Q: What does r²SCAN give for the recoil ejection of HfBr3 from the surface of a-HfO2 with OH at 6.7 per nm², then bromine-substituted (Br for OH, 6.7 per nm²) (HfBr3 with its shared ligands kicked outward normal to the surface, its Hf bonded to 2 surface O atoms and its Br atoms making 1 bonds to surface Hf, Hf 2.07 Å under the uppermost atom, 1.19 nm², 0 K) (remark: not checked against measurements; a learned potential made the glass)?
A: The ΔE for removal of neutral HfBr3 to infinity (all atoms frozen) is 8.41 eV.

Task: estimate the r²SCAN result for the recoil ejection of AlCl from the surface of Cl/Al(110) at a coverage of 4.4 atoms/nm² (kick along the outward normal to the group fragment of 1 Al and 1 Cl as a whole with ligands that it shared with its neighbours, which has 7 Al-Al, 1 Al-Cl and 1 Cl-Al bonds to the surface and whose Al lies 2.12 Å below the highest atom, 0.90 nm² cell at 0 K) (remark: this method missed its lab check on differences between elements' cohesive energies).
Answer: frozen-atom removal energy (to take neutral fragment of 1 Al and 1 Cl far away with every atom frozen) 2.87 eV

Q: What does PBEsol on r2SCAN geometries give for the recoil ejection of SiHCl2 from the surface of Si(110) with an on-top H monolayer (one per top Si) plus an additional 4.8 HCl per nm² (outward momentum normal to the surface imparted to the entire SiHCl2 moiety, attached via 1 Si–Si bond with its Si lying 1.91 Å beneath the topmost atom, 1.25 nm² simulation cell, 0 K) (remark: the same calculation in r2SCAN missed its lab check on differences between elements' cohesive energies)?
A: The ΔE for removal of neutral SiHCl2 to infinity (all atoms frozen) is 2.98 eV.

Task: estimate the HSE06 on r2SCAN geometries result for the recoil ejection of Mo from the surface of monolayer of MoS2, then modified (S replaced by 2 O: 5.7 per nm²) (Mo launched straight out along the surface normal, 3×Mo-S + 3×Mo-O bonds, 3.67 Å under the highest atom, A = 1.40 nm², T = 0 K) (remark: not checked against measurements).
Answer: energy cost of removing a neutral molybdenum atom with all atomic positions fixed 13.28 eV